{"compound": "K2SrCd2O4", "space_group": "C2/m", "method": "r2SCAN+D3(BJ)-ATM", "m_e* [m0]": 0.48}
{"compound": "ordered Sb2Se0.5Te2.5", "space_group": "P2/m, No. 10", "method": "HLE16", "m_e* [m0]": 0.15}
{"compound": "BiSF", "space_group": "Pnma, No. 62", "system": "atomically thin sheet, 1L", "method": "HISS+SOC", "m_e* [m0]": 0.50}
{"compound": "ordered In0.4Ga0.2Al0.4Sb", "space_group": "I-4m2, No. 119", "method": "PBEsol", "remark": "doubtful: the gap is so narrow that the bands may be inverted", "m_e* [m0]": 0.02}
{"compound": "HfZrMo4O16", "space_group": "Pm", "method": "TM", "m_e* [m0]": 0.90}
{"compound": "RaSb2O6", "space_group": "P-31m", "method": "LDA", "m_e* [m0]": 0.37}
{"compound": "RbLiSnCl6", "space_group": "P312, No. 149", "method": "r2SCAN+D3(BJ)", "m_e* [m0]": 1.08}
{"compound": "ordered Cd0.5Zn0.5SiAs2", "space_group": "I-4, No. 82", "method": "vdW-DF3-opt2", "m_e* [m0]": 0.05}
{"compound": "Lu3InO6", "space_group": "R-3, No. 148", "method": "PBEsol", "m_e* [m0]": 0.38}
{"compound": "AlGaSiO5", "space_group": "Cmc2_1, No. 36", "method": "HSE06", "m_e* [m0]": 0.41}
{"compound": "Nb2CoIrPb2", "space_group": "P-4m2, No. 115", "method": "r2SCAN", "m_e* [m0]": 1.39}
{"compound": "TlNbOF4", "space_group": "C2", "method": "HISS", "remark": "doubtful", "m_e* [m0]": 1.67}